Computed values

compound, symmetry, system, functional, remark, result
NbSSe, P-3m1, P-3m1 order with 10% unlike pairs, LDA, doubtful: it includes the strain energy of another functional's geometry, ΔE relative to the P-6m2 ordered structure (30% unlike pairs) -7.559 meV atom⁻¹
NaCl-type CsBr, -, -, r²SCAN+D3(BJ), -, volume per atom 48 A^3/atom
Sr3Zr2O7 (strontium zirconium oxide), "I4/mmm, #139", -, PBE, -, a 4.167 angstrom; c-axis length 21.06 angstrom; ρ 5.062 g/cm3; mean NN distance 2.212 angstrom
SiO2, "Ima2, #46", +1% (001) biaxial strain, CHGNet 0.3.0 (machine-learned potential), -, strain energy E_s 1.297 meV atom⁻¹; average in-plane stress (σ_xx + σ_yy)/2 (tensile > 0) 1.080 GPa